- V2S5 (P2/m), at 1.5 GPa: LDA (remark: doubtful: it includes the strain energy of another functional's geometry) H − H(I4/mmm) -181.1 meV atom⁻¹